Simulation summary

harmonic transition-state theory on RPBE//rev-vdW-DF2 predicts that the decomposition of surface-bound CH3CH2I to surface-bound C2H5 and I on Ru(0001) with 5.9 coadsorbed Cl atoms per nm² (in-plane cell area 1.02 nm²) has a log10 of the rate constant of the forward reaction in s⁻¹ at 200 °C of -0.8, a log10 of the rate constant of the forward reaction in s⁻¹ at 300 °C of 1.5, a log10 of the rate constant of the forward reaction in s⁻¹ at 400 °C of 3.2 and a log10 of the site-normalized backward rate constant in s⁻¹ at unit coverages, 300 °C of -2.4. PBEsol on rescaled r2SCAN geometries gives a freestanding (001) thin film (t = 1.14 nm) of tetragonal tantalum phosphide (TaP) [I4_1md, no. 109] (asymmetric slab of 8 atomic layers, ordered H adlayer (9 atoms/nm²) on the Ta-terminated top surface) (remark: not checked against measurements) a [E(slab + n H) − E(slab) − (n/2) E(H2)]/n without ZPE of -1.15 eV. rev-vdW-DF2 predicts that CHCHCHCHCC adsorbed on Rh(100) has a closest C(ads)–Rh(surf) contact of 1.96 Å and a longest C–C bond in the adsorbed species of 1.46 Å. rev-vdW-DF2 gives Ni(CH2CHCH2)2 adsorbed on the Ni/Si-terminated (111) surface of NiSi precovered with Ni at 7.8 nm⁻² (in-plane cell area 1.16 nm²) (remark: an adsorbed state may be short-lived) a closest Ni(ads)–Si(surf) contact of 2.21 Å, a shortest Ni(adsorbate)–Ni(surface) bond length of 2.49 Å, a closest C(ads)–Ni(surf) contact of 1.98 Å, a longest Ni-C bond length in the adsorbate of 2.23 Å and a C-C bond length of the adsorbed species of 1.44 Å.